Computed values

1. InGaSSe (No. 8): PBE+D3(BJ) average layer-to-layer distance 8.014 Å
2. CaFe2P2 (No. 139), (1 0 1) surface, 10.7 Å film: vdW-DF (remark: doubtful) work function φ 4.59 eV
3. W3Mo2Ge4Si6 (I4mm): DFT-PBE average DOS within approximately ±0.4 eV of the Fermi level 0.202 states/eV per atom
4. Na2O6IBr (P21): DFT-PBEsol orientationally averaged effective hole mass (harmonic average) 2.485 m0, enthalpy of mixing ΔH_mix from the P213 end members NaO3Br and NaO3I 5.560 meV/atom